Calculated properties

[LDA] (100) NaAgF2 surface [C2/m], 10.9-Å-thick slab: E_vac − E_CBM = 4.3 eV
[r2SCAN] Hf2AuN [P63/mmc], In at the Au position, 1 of 8 replaced: electronic DOS in a window of about ±0.4 eV centered on the Fermi energy = 0.362 states/eV per atom
[PET-OMat-S+D3(BJ) (machine-learned potential)] (010) ordered Ga0.4Al0.6P0.8As0.2 surface [Imm2], 3.9-Å-thick slab: surface energy σ = 0.9 J/m2
[HSE06] (001) IrInO4 surface [P2/c], 5.3-Å-thick slab (remark: doubtful): calculated min. direct gap = 1.141 eV
[r2SCAN] BaMgAg [Pnma]: electronic DOS in a window of about ±0.4 eV centered on the Fermi energy = 0.672 states/eV per atom
[vdW-DF3-opt1] Pd14CuBi [Amm2]: electronic DOS in a window of about ±0.4 eV centered on the Fermi energy = 1.368 states/eV per atom
[HISS] PdAg3 [P63/mmc]: electronic DOS in a window of about ±0.2 eV centered on the Fermi energy = 0.219 states/eV per atom
[PBEsol] VTa2NbC4 [R3m], (11-20) surface, 4.6 Å film: surface energy σ = 3.6 J/m2